Crystal  Symmetry  Functional  Result
brezinaite (Cr3S4)  -  r2SCAN meta-GGA  plasma frequency ω_p 1.49 eV; r.m.s. Fermi speed 2.89 ×10⁵ m/s; electrical resistivity times electron MFP 67.2 ×10⁻¹⁶ Ω m²; lowest free-carrier plasma energy 0.29 eV; plasma frequency along the direction where it is highest 1.82 eV; ρ_0λ along the best axis 44.8 ×10⁻¹⁶ Ω m²
RbCo5S8  C2/m  r2SCAN meta-GGA  r2SCAN band gap without spin-orbit coupling 0.48 eV
tetragonal PtMoTa2  P4/mmm  r2SCAN meta-GGA  mean atoms-in-molecules (AIM) charge on Ta 1.08 e; mean atoms-in-molecules (AIM) charge on Mo -0.35 e; mean atoms-in-molecules (AIM) charge on Pt -1.80 e
rhombohedral RhLa6O12  R-3  r2SCAN meta-GGA  shear modulus 51.1 GPa; Young modulus 135 GPa; Poisson's ratio ν 0.32; crystal density 6.18 g/cm3; K 127 GPa; elastic anisotropy (universal index) 0.04